{"formula": "(101) surface of α-cristobalite SiO₂ with 4.9 Q³ silanols per nm²", "case": "reaction O-Ti(OtBu)3* + H2O → O-Ti(OH)(OtBu)2* + tBuOH (co-reactant's ligand exchange; following O-H* + Ti(OtBu)4 → O-Ti(OtBu)3* + tBuOH; the grafted Ti is bonded to one O of the surface), 1.63 nm² cell", "xc": "r2SCAN+rVV10", "remark": "charges from the smooth valence density", "Bader charge of the reacting Ti atom at the transition state [e]": 2.30}
{"formula": "bare TiC(100)", "case": "etch step CCl4(g) → CCl3 (on 2 Ti) + Cl (on 1 Ti), where the CCl3 is held only through its Cl, with no bond from its C to the surface (CCl4 breaking its C-Cl bond), 1.21 nm² cell", "xc": "r2SCAN+rVV10", "Bader charge of the reacting Ti atom at the transition state [e]": 1.84, "Bader charge of the reacting C atom at the transition state [e]": 0.45, "Bader charge of the reacting Cl atom at the transition state [e]": -0.49}